Compound & Case & Method & Remark & Total electron-impact ionization cross section at 50 eV [Å²] & Total electron-impact ionization cross section at 70 eV [Å²] & Total electron-impact ionization cross section at 100 eV [Å²] & Total electron-impact ionization cross section at 200 eV [Å²] & Total electron-impact ionization cross section at 500 eV [Å²] & Total electron-impact ionization cross section at 1000 eV [Å²] \\
\hline
gaseous OsI & name: osmium monoiodide & binary-encounter-Bethe (BEB) theory on G0W0 levels//ωB97X-D3(BJ) & not checked against measurements & 13.3 & 13.2 & 12.2 & 9.17 & 5.18 & 3.09 \\
gaseous GaMe(O2CH) & name: (formato)(methyl)gallium & binary-encounter-Bethe (BEB) theory on G0W0 levels//ωB97X-D3(BJ) & not checked against measurements & 10.5 & 11.4 & 11.4 & 9.55 & 6.01 & 3.79 \\
gaseous SiMe2(NHMe) & name: dimethyl(methylamido)silicon & binary-encounter-Bethe (BEB) theory on G0W0 levels//ωB97X-D3(BJ) & not checked against measurements & 15.5 & 16.1 & 15.4 & 11.9 & 6.82 & 4.10 \\